{"compound": "Si2TeS3", "space_group": "#5", "method": "LDA", "remark": "doubtful: it includes the strain energy of another functional's geometry", "ΔH_mix relative to SiS2 (I-42d) and SiTe2 (I-42d) [meV per atom]": 29.14}